Calculated properties

gaseous Ge(OH)(OtBu), name: (tert-butoxo)(hydroxo)germanium by G0W0@ωB97X-D3(BJ)//ωB97X-D3(BJ) (remark: not checked against measurements) → binding energy of occupied level 15 counted down from the HOMO, degenerate levels counted once 22.6 eV, binding energy of occupied level 16 counted down from the HOMO, degenerate levels counted once 25.0 eV, binding energy of occupied level 17 counted down from the HOMO, degenerate levels counted once 30.3 eV